{"compound": "zinc-blende gallium(III) antimonide", "system": "Mo at an interstitial site (Moᵢ)", "method": "DFT-HSE06", "remark": "an unsure finite-size correction; a lower state may be missing; spin-orbit coupling matters here, and is left out; less sure for a partly filled d or f shell; this method missed its lab check", "charge-state transition level (+/0) referenced to the VBM [eV]": 0.40, "charge-state transition level (+/0) under the CBM [eV]": 0.48}
{"compound": "beta-Si3N4", "space_group": "P63/m", "system": "Mg on Si's site next to a vacancy of N, on the N site with 3 Si neighbours at a mean 1.73 Å, net spin 1 μB at charge 0 and 0 μB at charge -1", "method": "HISS", "remark": "one charge is never the lowest (negative U); this method missed its lab check", "charge-state transition level (0/-) referenced to the VBM [eV]": 1.56, "charge-state transition level (0/-) under the CBM [eV]": 5.06}